Simulation summary

PBEsol run on La2YLuO6 (space group P2_1/c, #14), Ba_La, 1 of 8 replaced finished: substitution energy = 3.68 eV
PBEsol run on CaNiIn2 (space group Cmcm, #63), (001) face, film thickness 3.8 Å finished: surface energy = 1.21 J/m2
PBEsol run on Ge5Si4C (space group R3m, #160) finished: elastic constant C33 = 203.5 GPa, elastic constant C44 = 51.86 GPa, Poisson's ratio (Hill average) = 0.249, Vickers hardness (empirical estimate) = 7.952 GPa, longitudinal speed of sound in a polycrystal = 6.132 km/s, transverse speed of sound in a polycrystal = 3.547 km/s
vdW-DF-C09 run on Zr4Ti2BSb2 (space group Amm2) finished: density of states within about 0.4 eV of the Fermi level = 0.551 states/eV per atom
r2SCAN run on BaH2TeO2F4 (space group Pmn21), (100) surface, 16.4 Å film finished: ionization energy = 7.19 eV
SOGGA run on Ca2CuGe2 (space group C2/m, #12) finished: density of states within about 0.2 eV of the Fermi level = 0.332 states/eV per atom
r2SCAN run on Sr2Hg3Al (space group P-6m2, #187) finished: volume = 28.0 Å³/atom
PBEsol run on IrAg2Zn5 (space group C2/m) finished: density of states within about 0.4 eV of the Fermi level = 0.292 states/eV per atom
GAM run on W2Ag2CuAl3 (space group P4mm, #99), Zr_W (next to 4 Ag, 4 Al and 4 Cu), 1 of 8 replaced (remark: doubtful: it includes the strain energy of another functional's geometry) finished: substitution energy = -1.74 eV
optB86b-vdW run on GaAl2AsSb2 (space group P3m1, #156), S_As (next to 4 Al), 1 of 8 replaced (remark: doubtful) finished: net spin moment of the cell = 0.334 μB, largest spin moment on one atom = 0.010 μB
r²SCAN-L run on 6R-TaSe2 (space group R3m, #160), S_Se (site 2 of 4), 1 of 16 replaced finished: density of states within about 0.4 eV of the Fermi level = 0.516 states/eV per atom
HSE06 run on CuHgO2 (space group C2/m, #12), (010) face, film thickness 4.5 Å (remark: doubtful: it includes the strain energy of another functional's geometry) finished: surface energy = 1.43 J/m2
HSE06 run on TiAu3Zn3 (space group R-3, #148), (10-11) face, film thickness 11.0 Å finished: calculated band gap = 0.00 eV
mBEEF run on GeSi11 (space group P31m, #157), V_Si^{0} (site 5 of 5), 36-atom supercell, Si-rich conditions (remark: doubtful: it includes the strain energy of another functional's geometry) finished: formation energy = 4.04 eV
r2SCAN run on GaAl2P3 (space group Cmc2_1, #36), (010) face, film thickness 10.0 Å finished: surface energy = 0.90 J/m2
HSE12s run on Fe4PtNi (space group Pmmm, #47), (110) face, film thickness 6.2 Å finished: calculated band gap = 0.00 eV